DFT results

Nb hopping along the Ir/TiN coincidence interface (Ir(111) ∥ TiN(111), Ti-terminated), commensurate 16:13 interface supercell, rotated 13.9°, TiN strained 0.8%/0.8% / DFT (PBEsol) (remark: the same calculation in r2SCAN missed its lab check; an idealized interface; metastable, as the host can rebuild around the defect) / relative energy of the substitutional Nb–vacancy pair on Ir sites, referenced to the most stable Nb state there 1.23 eV